Simulation summary

formula  space group  system  method  remark  result
(101)-oriented tetragonal Ag2CuSnSe4 surface  I-4  Se termination above Cu, Se and Sn and, on the other side, Ag termination above Se  r2SCAN+rVV10  -  mean surface energy 0.47 J/m²; mean tensile surface stress averaged over directions 0.1 N/m
(110)-oriented full-Heusler Fe2TiSi surface  -  Fe2TiSi termination above Fe2TiSi  r2SCAN meta-GGA  -  work function 4.42 eV
cubic ZnBe3Te4  P-43m  Al substitutional on Be  DD-RSH-CAM  -  transition level above valence band (+1/-1) 2.55 eV; transition level below conduction band (+1/-1) 0.46 eV
lithiowodginite (LiTa3O8)  -  (010) facet, 2 O termination above 2 O and 2 Ta, from the bulk band edges  r2SCAN meta-GGA  -  electron affinity 5.53 eV
(10-11)-oriented hexagonal Co7Ge4 surface  P-6m2  Co termination above Ge and 2 Co  r2SCAN meta-GGA  -  work function 4.62 eV
triclinic ScPSe3S  P-1  Cr substitutional on Sc, optimal growth conditions for forming the defect  r2SCAN+rVV10 with HSE06 band edges  -  formation energy with Fermi level in mid gap 0.58 eV
rhombohedral lanthanum aluminate  -  complex of a N substitutional on O and interstitial H  HSE06 hybrid DFT  the host may rearrange around N_O–H_i(+2)  net spin moment (charge +2) 0 μB
2H-tin disulfide  -  Fe substitutional on Sn  r2SCAN+rVV10 with HSE06 band edges  further charges may be stable  transition level above valence band (+4/+1) 0.29 eV; transition level below conduction band (+4/+1) 2.03 eV; transition level above valence band (+1/0) 0.55 eV; transition level below conduction band (+1/0) 1.77 eV; transition level above valence band (0/-1) 1.34 eV; transition level below conduction band (0/-1) 0.98 eV
triclinic Bi4Ta2O11  P-1  Sn substitutional on Bi, 2i site at (0.07, 0.05, 0.32)  r2SCAN with HSE06 band edges  -  transition level above valence band (+1/-1) 1.69 eV; transition level below conduction band (+1/-1) 2.37 eV
tetragonal AgCu2PSe4  I-42m  As substitutional on Se, optimal growth conditions for forming the defect  r2SCAN with HSE06 band edges  -  formation energy with Fermi level in mid gap 1.02 eV
monoclinic GaAl3N4  Cm  N interstitial  r2SCAN with HSE06 band edges  -  emission width at 300 K (electron capture at charge 0) 0.73 eV
alpha-platinum dioxide  P6_3mc  Cl substitutional on O, 2b site at (1/3, 2/3, 0.39), chemical potentials set by the host's decomposition phases  r2SCAN+rVV10 with HSE06 band edges  further charges may be stable  formation energy with Fermi level in mid gap 2.50 eV
tetragonal YPt2B2C (yttrium platinum borocarbide)  I4/mmm  -  r2SCAN meta-GGA  -  states at Fermi level with spin-orbit coupling 0.37 per eV per atom; cohesive energy with spin-orbit coupling 6.42 eV/atom
tetragonal NaLi3SiO4  I4_1/a  Fe substitutional on Li, 16f site, fractional coordinates 0.0, 0.39, 0.32  HSE06 hybrid DFT  -  transition level above valence band (+2/+1) 1.72 eV; transition level below conduction band (+2/+1) 4.75 eV; transition level above valence band (+1/0) 5.09 eV; transition level below conduction band (+1/0) 1.39 eV; transition level above valence band (0/-1) 6.38 eV; transition level below conduction band (0/-1) 0.09 eV
Zr2Ga3  Fdd2  dilute Fe solute  r2SCAN meta-GGA  it replaces Ga  heat of solution at saturation 0.56 eV; change of volume -1.7 Å³ per solute atom; solute moment 2.8 μB
K3NbSe4  Pnma  W on Nb's site, in the growth that favours it most  r2SCAN+rVV10 with HSE06 band edges  -  formation energy with Fermi level in mid gap -0.31 eV
triclinic PdBrCl3  P1  -  r2SCAN+rVV10  -  layer spacing in the crystal 4.78 Å; shortest contact between layers 3.24 Å
(010)-oriented triclinic Fe2GeO5 surface  P-1  Fe2O4 termination above FeGe2O4, from the bulk band edges  r2SCAN+U  -  electron affinity 4.44 eV
monoclinic hafnium oxide  P2_1/c  complex of a F substitutional on O and interstitial H  r2SCAN meta-GGA  -  metastable transition level above valence band (+2/+1) 4.33 eV; metastable transition level above valence band (+1/0) 1.59 eV; metastable transition level above valence band (0/-1) 4.78 eV; metastable transition level above valence band (-1/-2) 4.65 eV
Nb2O2(SO4)3  Pna21  C on O's site, site 4a at 0.21 0.47 0.04  r2SCAN with HSE06 band edges  -  unpaired electrons (charge +2) 0.00; unpaired electrons (charge +1) 1; unpaired electrons (charge 0) 0.00; unpaired electrons (charge -1) 1; unpaired electrons (charge -2) 0.00
trigonal SrSnTeO6  P312  Te vacancy defect  r2SCAN with HSE06 band edges  -  unpaired electrons (charge -3) 1
monoclinic TlSbP2S6  P2_1  S vacancy defect, Wyckoff position 2a (0.09, 0.7, 0.23)  DD-RSH-CAM  further charges may be stable  transition level above valence band (+2/0) 0.82 eV; transition level below conduction band (+2/0) 2.10 eV; transition level above valence band (0/-2) 2.35 eV; transition level below conduction band (0/-2) 0.57 eV
tetragonal ZrPdCuSi2  I-4m2  isolated As solute atom  r2SCAN meta-GGA  it replaces Si  heat of solution at saturation 0.92 eV; change of volume 3.3 Å³ per solute atom
(111)-oriented B2 strontium sulfide surface  -  half a plane of S termination above Sr, from the bulk band edges  HSE06 hybrid DFT  -  ionization energy 4.82 eV